Calculated properties

Compound & System & Method & Remark & Result \\
\hline
SiH$_{3}$N(CH$_{3}$)$_{2}$(ads) → SiH$_{2}$N(CH$_{3}$)$_{2}$(ads) + H(ads) over EtCp-precovered (1.9 per nm²) Ni/Si-terminated NiSi(111) & A = 1.54 nm² & optB88-vdW//rev-vdW-DF2 & the same calculation in rev-vdW-DF2 missed its lab check on clean surfaces' barriers; the saddle has no imaginary mode on a rigid slab; the saddle is mainly another motion than the bond's breaking & transition-state energy relative to the adsorbed reactant 0.16 eV \\
reaction (Cp)* → cyclo[CCHCHCHCH]* + H* on Al/Cu-terminated θ-CuAl2(101) & - & optB88-vdW//rev-vdW-DF2 & the same calculation in rev-vdW-DF2 missed its lab check & transition-state energy relative to the adsorbed reactant 1.50 eV \\
the reaction AlI3* → AlI2* + I* on Al/Ir-terminated IrAl(110) precovered with 2.9 PF3 per nm² & 1.02 nm² cell & RPBE//rev-vdW-DF2 & an adsorbed state may be short-lived; the saddle has no imaginary mode on a rigid slab; the layer rearranges into a higher form than its reference, and a lower one may exist & transition-state energy relative to the adsorbed reactant 0.17 eV \\
SiH$_{3}$Cl* → SiH$_{2}$Cl* + H* over RuSi(110) in the CsCl structure type, Ru/Si-terminated, carrying 3.1 PF$_{3}$/nm² & A = 0.97 nm² & rev-vdW-DF2 & this method missed its lab check on clean surfaces' barriers; it may split as it lands & transition-state energy relative to the adsorbed reactant 0.25 eV \\
the reaction (CH3)3CNH2* → CH3C(CH2)(CH3)NH2* + H* on Rh(111) precovered with 1.3 hfac per nm² & 1.57 nm² cell, hfac: hexafluoroacetylacetonate & rev-vdW-DF2 & this method missed its lab check on clean surfaces' barriers & transition-state energy relative to the adsorbed reactant 0.65 eV \\
the reaction Si2H6* → SiH3SiH2* + H* on Si-terminated CoSi2(111) precovered with 9.9 Cl per nm² & 1.12 nm² cell & r2SCAN+rVV10//rev-vdW-DF2 & the same calculation in rev-vdW-DF2 missed its lab check on clean surfaces' barriers; the surface itself rearranges; the layer has a lower arrangement that the search missed; the layer rearranges into a higher form than its reference, and a lower one may exist; may include a further rebuilding of the surface; a lower path may have been missed & transition-state energy relative to the adsorbed reactant 2.08 eV \\
Ta(CH$_{3}$O)$_{4}$(NH)*-to-Ta(CH$_{3}$OH)(CH$_{3}$O)$_{3}$N* step on an ε-TaN(10$\bar{1}$1) slab terminated by N atoms & - & RPBE//rev-vdW-DF2 & - & transition-state energy relative to the adsorbed reactant 1.16 eV \\
surface reaction SiBr$_{3}$CH$_{3}$(a) → SiBr$_{2}$CH$_{3}$(a) + Br(a) on the Si termination of hexagonal MoSi$_{2}$(10$\bar{1}$1) & - & RPBE//rev-vdW-DF2 & the surface itself rearranges; the reactant is unbound in this method, so this means little & transition-state energy relative to the adsorbed reactant 1.10 eV \\
the reaction SiCl3F* → SiCl3* + F* on Si/Ti-terminated C54-TiSi2(131) (axes a < b < c) & - & r2SCAN+rVV10//rev-vdW-DF2 & the same calculation in rev-vdW-DF2 missed its lab check; the path may rise further; only an estimate, as no saddle converged; further bonds break past the saddle & transition-state energy relative to the adsorbed reactant 0.12 eV; E$_{TS}$ − E(gas-phase reactant) -0.68 eV \\
decomposition of CH$_{2}$N* to HCN* and H* on the Sc/Si-terminated (010) surface of ScSi indexed with c < a < b & - & r2SCAN+rVV10//rev-vdW-DF2 & the same calculation in rev-vdW-DF2 missed its lab check & transition-state energy relative to the adsorbed reactant 0.86 eV \\
the reaction Ru(PhEt)* → Ru(cyclo[C(CH2CH2)CHCHCHCHCH])* + H* on Ru(10-15) precovered with 13.3 O per nm² & 1.35 nm² cell, PhEt: ethylbenzene & optB88-vdW//rev-vdW-DF2 & the same calculation in rev-vdW-DF2 missed its lab check on clean surfaces' barriers; the surface itself rearranges; the search may have missed a lower arrangement of the layer & transition-state energy relative to the adsorbed reactant 2.25 eV \\
reaction PtCl2(CO)2* → PtCl2(CO)* + CO* on Si-terminated PtSi(011) (axes b < a < c) precovered with 5.7 Cl per nm² & A = 1.58 nm² & optB88-vdW//rev-vdW-DF2 & the same calculation in rev-vdW-DF2 missed its lab check on clean surfaces' barriers; the saddle has no imaginary mode on a rigid slab; the surface itself rearranges; the layer rearranges into a higher form than its reference, and a lower one may exist & transition-state energy relative to the adsorbed reactant 1.14 eV; E$_{TS}$ − E(gas-phase reactant) 0.55 eV \\
reaction Ru(tmm)* → Ru* + tmm* on Al/Ru-terminated RuAl(110) & tmm: trimethylenemethane & RPBE//rev-vdW-DF2 & - & transition-state energy relative to the adsorbed reactant 0.91 eV \\
the reaction WOF4* → WF4* + O* on Si-terminated tetragonal WSi2(112) precovered with 7.2 H per nm² & 1.24 nm² cell & RPBE//rev-vdW-DF2 & DFT didn't follow the whole path & transition-state energy relative to the adsorbed reactant 1.90 eV; E$_{TS}$ − E(gas-phase reactant) 1.96 eV \\
AlH$_{2}$Cl* → AlH$_{2}$* + Cl* step on the (001) face of Al/Cu-terminated η2-CuAl, indexed with b < c < a & - & RPBE//rev-vdW-DF2 & - & transition-state energy relative to the adsorbed reactant 0.50 eV; E$_{TS}$ − E(gas-phase reactant) -1.13 eV \\
SiCl$_{4}$* → SiCl$_{3}$* + Cl* on Br-precovered, Si-terminated NbSi$_{2}$(10$\bar{1}$2) (6.5 Br/nm²) & A = 1.53 nm² & rev-vdW-DF2 & this method missed its lab check on clean surfaces' barriers; the surface itself rearranges; the layer rearranges into a higher form than its reference, and a lower one may exist; DFT didn't follow the whole path & transition-state energy relative to the adsorbed reactant 2.73 eV; E$_{TS}$ − E(gas-phase reactant) 2.37 eV; transition-state energy relative to that on the clean surface, both referenced to the gas phase 2.33 eV \\
PFO* → PF* + O* on Co(0001) & - & rev-vdW-DF2 & this method missed its lab check & transition-state energy relative to the adsorbed reactant 0.71 eV \\
Si$_{2}$H$_{6}$ decomposition (Si$_{2}$H$_{6}$* → 2 SiH$_{3}$*) on Si-terminated Mo$_{3}$Si(110) predosed with 3.7 PF$_{3}$ per nm² & A = 1.35 nm² & r2SCAN+rVV10//rev-vdW-DF2 & the same calculation in rev-vdW-DF2 missed its lab check on clean surfaces' barriers; the layer rearranges into a higher form than its reference, and a lower one may exist; the saddle is mainly another motion than the bond's breaking & transition-state energy relative to the adsorbed reactant 0.15 eV; E$_{a}$ of the reverse step, with the products adsorbed apart as the reference 0.74 eV; E$_{TS}$ − E(gas-phase reactant) -0.90 eV \\
splitting of W(C$_{2}$H$_{4}$)Cl$_{5}$* into co-products WCl$_{5}$* and C$_{2}$H$_{4}$* on the (110) face of tungsten & - & optB88-vdW//rev-vdW-DF2 & the same calculation in rev-vdW-DF2 missed its lab check; the path may rise further; only an estimate, as no saddle converged & transition-state energy relative to the adsorbed reactant 0.01 eV \\
surface reaction SiH$_{2}$Cl$_{2}$(ads) → SiHCl$_{2}$(ads) + H(ads) on Co/Si-terminated CoSi(100) initially covered with CO at 3.4 per nm² & A = 1.17 nm² & rev-vdW-DF2 & this method missed its lab check on clean surfaces' barriers & transition-state energy relative to the adsorbed reactant 0.31 eV; E$_{a}$ of the reverse step, with the products adsorbed apart as the reference 0.23 eV; E$_{TS}$ − E(gas-phase reactant) -1.45 eV \\
reaction Hf(NH3)Cp2Cl2* → HfCp2Cl2* + NH3* on Hf/N-terminated HfN(100) & - & optB88-vdW//rev-vdW-DF2 & the same calculation in rev-vdW-DF2 missed its lab check; only an estimate, as no saddle converged & transition-state energy relative to the adsorbed reactant 0.12 eV \\
reaction CH3* → CH2* + H* on Ni-terminated δ-Ni2Si(100) (axes b < a < c) precovered with 7.6 CH3 per nm² & A = 1.05 nm² & RPBE//rev-vdW-DF2 & the layer rearranges into a higher form than its reference, and a lower one may exist; the search may have missed a lower arrangement of the layer & transition-state energy relative to the adsorbed reactant 0.63 eV; E$_{a}$ of the reverse step, with the products adsorbed apart as the reference 0.28 eV; transition-state energy relative to that on the clean surface, both referenced to the gas phase 1.45 eV \\
SiH$_{2}$I$_{2}$* ⟶ SiH$_{2}$I* + I* on a 8.8 nm⁻² Cl-precovered, Si-terminated RhSi(011) surface (MnP type, b < a < c) & A = 1.58 nm² & r2SCAN+rVV10//rev-vdW-DF2 & the same calculation in rev-vdW-DF2 missed its lab check on clean surfaces' barriers; a lower path may have been missed & transition-state energy relative to the adsorbed reactant 0.99 eV; E$_{a}$ of the reverse step, with the products adsorbed apart as the reference 1.97 eV \\
CH$_{3}$CH(CH$_{3}$)OH* → CH$_{3}$CH(CH$_{3}$)O* + H* on EtCp-precovered Ir(111) (1.9 EtCp/nm²) & A = 1.61 nm² & rev-vdW-DF2 & this method missed its lab check on clean surfaces' barriers & transition-state energy relative to the adsorbed reactant 0.53 eV \\
CHCCHCHCHO* → CHCCHCHCO* + H* on Pt(111) & - & rev-vdW-DF2 & this method missed its lab check & transition-state energy relative to the adsorbed reactant 0.44 eV; E$_{TS}$ − E(gas-phase reactant) -2.85 eV \\
the reaction Al(CH3CH(CH2)CH3)(N(CH3)2)* → Al(N(CH3)2)* + CH3CH(CH2)CH3* on Al-terminated D023-ZrAl3(110) & - & optB88-vdW//rev-vdW-DF2 & the same calculation in rev-vdW-DF2 missed its lab check & transition-state energy relative to the adsorbed reactant 0.88 eV \\
reaction Al(C2H5)3* → Al(C2H5)2* + C2H5* on Al/Sc-terminated Al3Sc(111) precovered with 2.5 Me-amd per nm² & 2.03 nm² cell, Me-amd: N,N'-dimethylacetamidinate & RPBE//rev-vdW-DF2 & the layer rearranges into a higher form than its reference, and a lower one may exist; the reactant is unbound in this method, so this means little & transition-state energy relative to the adsorbed reactant 0.66 eV \\
the reaction Si(CH3)3(OC(CF3)(CHC(CF3)(O)))* → Si(CH3)2(OC(CF3)(CHC(CF3)(O)))* + CH3* on Cu(111) & - & r2SCAN+rVV10//rev-vdW-DF2 & the same calculation in rev-vdW-DF2 missed its lab check & transition-state energy relative to the adsorbed reactant 1.74 eV; E$_{TS}$ − E(gas-phase reactant) 0.18 eV \\
the reaction Ni(tmeda)Cl2* → Ni(CH3N(CH3)CH2CHN(CH3)CH3)Cl2* + H* on Al/Ni-terminated NiAl(110) precovered with 5.5 C2H5 per nm² & 1.64 nm² cell, tmeda: tetramethylethylenediamine & r2SCAN+rVV10//rev-vdW-DF2 & the same calculation in rev-vdW-DF2 missed its lab check on clean surfaces' barriers; the layer has a lower arrangement that the search missed; the layer rearranges into a higher form than its reference, and a lower one may exist; the search may have missed a lower arrangement of the layer; the barrier may be too low, as DFT didn't follow the whole path; only an estimate, as no saddle converged; may be bound too weakly, as this method favours another spin & transition-state energy relative to the adsorbed reactant 2.64 eV; E$_{TS}$ − E(gas-phase reactant) 1.90 eV; transition-state energy relative to that on the clean surface, both referenced to the gas phase 1.08 eV \\
the reaction SiH3OCH3* → CH3O* + SiH3* on Si-terminated HfSi(210) (axes b < c < a) & - & r2SCAN+rVV10//rev-vdW-DF2 & the same calculation in rev-vdW-DF2 missed its lab check & transition-state energy relative to the adsorbed reactant 0.27 eV; E$_{TS}$ − E(gas-phase reactant) -1.52 eV \\
Al(CH$_{3}$O)* → Al* + CH$_{3}$O* (Al$_{3}$Ta(110), Al-terminated) & - & RPBE//rev-vdW-DF2 & - & transition-state energy relative to the adsorbed reactant 0.17 eV \\
SiHCl$_{3}$* → SiHCl$_{2}$* + Cl* on the Si-terminated NiSi$_{2}$(111) surface with 5.2 CH$_{2}$CHCH$_{2}$/nm² preadsorbed & A = 1.15 nm² & optB88-vdW//rev-vdW-DF2 & the same calculation in rev-vdW-DF2 missed its lab check on clean surfaces' barriers; the surface itself rearranges; the layer has a lower arrangement that the search missed; the search may have missed a lower arrangement of the layer; the barrier may be too low, as DFT didn't follow the whole path & transition-state energy relative to the adsorbed reactant 2.04 eV; E$_{a}$ of the reverse step, with the products adsorbed apart as the reference 1.89 eV \\